Calculated properties

crystal & space group & case & theory & electronic DOS in a window of about ±0.2 eV centered on the Fermi energy [states/eV per atom] \\
\hline
Sn (tin) & Fm-3m & (111) surface plane, d_slab = 8.2 Å & DFT-LDA & 0.555 \\